{"compound": "amorphous Ga-Zn oxide (Ga:Zn = 2:1)", "system": "O atom (bonded to 2 Ga and 1 Zn; 2.83 Å from the defect) at interstitial H (charge -1; as H on metal; nearest metals Ga at 1.6 Å, Ga at 2.7 Å, Zn at 3.0 Å, Zn at 3.0 Å and Ga at 3.1 Å)", "method": "DFT-r2SCAN", "remark": "such values missed their lab check; a learned potential made the glass; usually not the lowest form at this charge", "quadrupole coupling C_Q of ¹⁷O [MHz]": 5.44, "field-gradient asymmetry η": 0.55}
{"compound": "Ga-Zn-O in the amorphous phase (Ga:Zn at. ratio 1:1)", "system": "Zn atom (bonded to 4 O; 1.83 Å from the defect) at an O vacancy (charge +2; the missing O was bonded to 2 Ga and 1 Zn; nearest metals Zn at 1.8 Å, Ga at 2.0 Å, Ga at 2.4 Å, Ga at 3.0 Å and Zn at 3.2 Å)", "method": "LAK on r²SCAN geometries", "remark": "such values missed their lab check; a learned potential made the glass", "quadrupole coupling C_Q of ⁶⁷Zn [MHz]": 34.0}
{"compound": "P at the coincidence-site interface formed by joining Rh(111) to Ti(0001)", "system": "one solute per 1.00 nm² of interface, lattice-matched at 16:13 surface cells with a 13.9° twist, mismatch strain of 1.6% and 1.6% taken up by Ti", "method": "DFT-r2SCAN", "remark": "not checked against measurements; an idealized interface, with no sites tried inside the Ti", "segregation energy from a substitutional site in bulk Rh (negative if bound) (most stable site) [eV]": -0.95}
{"compound": "In-Ga-Zn oxide (amorphous, 2:1:3 metal atomic ratio)", "system": "In atom (bonded to 6 O; 2.82 Å from the defect) at interstitial H (charge -1; as a hydroxyl; nearest metals Zn at 2.4 Å, Ga at 2.4 Å, In at 2.6 Å, In at 2.8 Å and Zn at 3.0 Å)", "method": "DFT-r2SCAN", "remark": "not checked against measurements; a learned potential made the glass; metals trap two of the electrons, and in HSE06 such forms are almost never as stable as charge +1; without the cell's charged background, about 0.2 eV higher per unit of positive charge; with the core hole its sign may differ", "initial-state In 1s binding-energy shift (relative to its element's mean in the defect-free film) [eV]": -0.15, "initial-state In 1s binding-energy shift (relative to the same atom without the defect) [eV]": 0.08}
{"compound": "α-quartz germanium dioxide", "space_group": "P3₁21", "system": "complex of substitutional phosphorus on the germanium site and the oxygen vacancy, defect charge of -1", "method": "DFT-r2SCAN", "remark": "such values missed their lab check", "initial-state O 1s binding-energy shift from the perfect crystal (one atom 3.0 Å from the defect's centre) [eV]": -0.43, "initial-state O 1s binding-energy shift from the perfect crystal (one atom 3.1 Å from the defect's centre) [eV]": -0.46, "initial-state Ge 2p binding-energy shift from the perfect crystal (one atom 3.1 Å from the defect's centre) [eV]": -0.31, "initial-state O 1s binding-energy shift from the perfect crystal (one atom 3.2 Å from the defect's centre) [eV]": -0.73, "initial-state Ge 2p binding-energy shift from the perfect crystal (one atom 3.8 Å from the defect's centre) [eV]": -0.99, "initial-state O 1s binding-energy shift from the perfect crystal (one atom 3.8 Å from the defect's centre) [eV]": -1.75}
{"compound": "a shorted capacitor of tetragonal (P42/nmc) Hf0.5Zr0.5O2 (100) between O-ended RuO2(100) electrodes", "system": "8 cation planes thick, ordered alloy, clamped to the polar phase's lattice, pseudocubic indices, fourfold axis in the plane along the polar phase's long axis, rutile RuO2 strained to fit the film, abrupt single-domain model", "method": "PBEsol on r²SCAN+rVV10 geometries", "remark": "the same calculation in HSE06 missed its lab check; an electrode reconstructed", "electron barrier (mean of both interfaces) [eV]": 2.46, "hole barrier (mean of both interfaces) [eV]": 1.74}
{"compound": "reaction Ti(N(CH3)2)2Cl2* + H* → Ti(N(CH3)2)2Cl* + HCl* on Si-terminated C49-TiSi2(021) (axes a < c < b)", "method": "RPBE//rev-vdW-DF2", "remark": "this method puts whole depositions too far uphill", "reaction energy (each species adsorbed separately) [eV]": 0.97}
{"compound": "Ga-Zn-O in the amorphous phase (Ga:Zn at. ratio 1:2)", "system": "hydroxyl's H at an O vacancy holding two H (charge +2)", "method": "DFT-r2SCAN", "remark": "such values missed their lab check, which had only other elements; a learned potential made the glass; some sites include a lasting rearrangement of the glass", "size of the quadrupole coupling C_Q of ²H (mean over 7 sites) [MHz]": 0.229, "size of the quadrupole coupling C_Q of ²H (lowest of 7 sites) [MHz]": 0.152, "size of the quadrupole coupling C_Q of ²H (highest of 7 sites) [MHz]": 0.288, "scatter (1σ) of the size of the quadrupole coupling C_Q of ²H (over 7 sites) [MHz]": 0.058}
{"compound": "ordered Hf₀.₅Zr₀.₅O₂", "space_group": "P1̄", "system": "cobalt in an interstitial position, ordered alloy", "method": "r²SCAN with HSE06 band edges", "remark": "a lower state may be missing; a further charge may be stable", "lowest stable charge [e]": -1}
{"compound": "β-silicon carbide", "system": "substitutional scandium on the silicon site, net spin moment: 1 μB for charge 0, 0 μB for charge -1", "method": "HISS", "remark": "such values missed their lab check", "emission width at 0 K (electron capture at charge 0) [eV]": 0.45}
{"compound": "the reaction O2* → 2 O* on Ru(0001) precovered with 9.8 CO per nm²", "system": "1.02 nm² cell", "method": "r²SCAN+rVV10//rev-vdW-DF2", "remark": "the same calculation in rev-vdW-DF2 missed its lab check on clean surfaces' barriers; any barrier to entering the layer is left out", "energy of the transition state relative to the gas-phase reactant [eV]": -1.68}
{"compound": "amorphous InGaZnO₄ cooled from the melt at 3 K/ps", "system": "O atom (neighbours Zn at 2.03 Å (which has 5 O), In at 2.11 Å (5 O), In at 2.19 Å (6 O), Zn at 2.21 Å (5 O)), pristine, quenched model 5, 1 eV broadening, energies calibrated against the measured ZnO peak", "method": "LAK with a full core hole on r²SCAN geometries", "remark": "not checked against measurements; a learned potential made the glass", "peak cross-section of the O K-edge absorption (1st of 3 peaks) [Mb]": 0.96, "peak cross-section of the O K-edge absorption (2nd of 3 peaks) [Mb]": 0.57, "peak cross-section of the O K-edge absorption (3rd of 3 peaks) [Mb]": 0.85}